First-principles data

wurtzite Al0.75Sc0.25N doped with 8.33% Y on the cation sites, film orientation (0001), -3% biaxial strain, single quasi-random Al32Sc12Y4N48 supercell, mono-domain
functional: r²SCAN+rVV10
clamped-ion piezoelectric constant e33: -0.69 C m⁻²
e33 (internal-strain contribution): 2.30 C m⁻²
frozen-ion elastic constant C33: 407 GPa